DFT results

Q: What does HISS + transition-state theory with a kT/h prefactor give for an O vacancy near the interface of GeO2 on Ge(001) (2.1 Å into the amorphous GeO2 from interface 1, total charge 0, reaction: Ge-Ge + HF → Ge-F + H-Ge) (remark: one path at one site in one model; not checked against measurements)?
A: The log10 of the backward rate constant in s⁻¹, including ZPE correction, at 125 °C is -8.1 and the log10 of the backward rate constant in s⁻¹, including ZPE correction, at 400 °C is 0.7.

Q: What does HSE06 + transition-state theory with a kT/h prefactor give for a Ge2O≡Si• center near the interface of HfO2/SiO2 with Si0.75Ge0.25(001) coherently strained to Si (0.4 Å into the Si0.75Ge0.25 from interface 4, the lower (001) face of Si0.75Ge0.25 against SiO2, total charge 0, reaction: Si-H + H2S → Si-SH + H2) (remark: one path at one site in one model; more than one step, with one saddle converged; the products have a lower arrangement; not checked against measurements)?
A: The log10 of the backward rate constant in s⁻¹, including ZPE correction, at 125 °C is -1.0 and the log10 of the backward rate constant in s⁻¹, including ZPE correction, at 400 °C is 4.9.